| Formula | Symmetry | Case | Functional | Remark | Result |
|---|---|---|---|---|---|
| intermetallic ZrNi₂Ag₃ | P6/mmm | - | r2SCAN+rVV10 | - | atomic volume 16.3 Å³ per atom |
| intermetallic SrPdGa₃ | I4mm | - | HSE06 hybrid DFT | - | electronic DOS in a window of about ±0.2 eV centered on the Fermi energy 0.329 states/eV per atom |
| magnesium rhodium nickel carbide MgRh₂NiC | P4/mmm | -0.8% biaxial strain in the (110) plane | HSE06 hybrid DFT | without LO-TO splitting | highest phonon wavenumber at q = 0 (without LO–TO splitting) 517 cm-1 |
| ordered chalcopyrite zinc tin phosphide | - | - | PET-OMAD-S (machine-learned potential) | - | atomic volume 22.3 Å³ per atom |
| barium gold phosphide Ba₂AuP | R3m | - | MACE-MPA-0 (machine-learned potential) | - | bulk elastic modulus 27 GPa |
| intermetallic BaAu₂Ga₂ | I4/mmm | - | SOGGA | - | atomic volume 22.1 Å³ per atom |
| Ti2ZrS4Se2 | P3m1 | +1% biaxial strain in the (0001) plane | DFT-LDA | - | electronic DOS in a window of about ±0.2 eV centered on the Fermi energy 0.254 states/eV per atom; energy difference ΔE with respect to the unstrained lattice 1.702 meV atom⁻¹; ⟨σ∥⟩ (tension positive) 1.537 GPa |
| TiWCoPt | Pmmm | - | rev-vdW-DF2 | - | electronic DOS in a window of about ±0.4 eV centered on the Fermi energy 0.897 states/eV per atom |